Simulation summary

| compound | space group | method | net magnetic moment [μB/atom] |
|---|---|---|---|
| tetragonal V3P | P42/n | r²SCAN | 0.00 |
| RbNbO3 | P4mm | HSEsol | 0.00 |
| monoclinic RbKCO3 | C2/c | r²SCAN | 0.00 |
| rhombohedral SrY4Se5 | R-3m | r²SCAN | 0.00 |
| orthorhombic Zn4Ge2O7(O3) | Imm2 | r²SCAN | 0.00 |
| Sc5HfN4 | C2/m | r²SCAN | 0.00 |
| cubic HfOSe | P213 | r²SCAN | 0.00 |
| orthorhombic BaCu2SiS4 | I222 | HSE06 | 0.00 |
| NaZnAs | Pnma | HSE06 | 0.00 |
| tetragonal TaNb4Ge3 | I4/mcm | r²SCAN | 0.00 |
| orthorhombic Na2GeO3 | P212121 | HSE06 | 0.00 |
| cubic La4S3 | I-43d | r²SCAN | 0.00 |